Simulation summary

Task: estimate the DFT-PBEsol result for a (110)-cut slab of Ag5 Mg4 Zn1 (about 9 Å thick, with indium in place of the outermost magnesium).
Answer: vacuum work function 4.48 eV

Q: What does DFT-r2SCAN give for In1 Mg1 Pt2(100) [I4/mmm, No. 139] (10.4 Å thick film)?
A: The vacuum work function is 4.17 eV.

Task: estimate the HSEsol+SOC result for a (100) film of Hf4TiC5 (about 7 Å thick ({310} on the underlying cubic axes), with B for the outermost C).
Answer: vacuum work function 4.04 eV

Q: What does r2SCAN+D4 give for a sheet of AgCuS6 [C2/m] (2 layers)?
A: The vacuum work function is 5.15 eV.

Task: estimate the DFT-PBEsol result for the (100) surface of Pt2Pd8Bi [C2/m] (6.9 Å film).
Answer: vacuum work function 5.25 eV

Task: estimate the DFT-HSE06 result for a (100)-cut slab of Ba1 Pd1 Sn3 (about 10 Å thick, with platinum in place of the outermost palladium).
Answer: vacuum work function 3.85 eV

Task: estimate the DFT-PBEsol result for Ni1 Pd2 Sc3(10-10) [P-3m1, No. 164] (11.8 Å thick film).
Answer: vacuum work function 3.38 eV

Task: estimate the DFT-PBEsol result for the (110) surface of Hf3TaMn4 [P4/mmm] (10.9 Å film).
Answer: vacuum work function 4.46 eV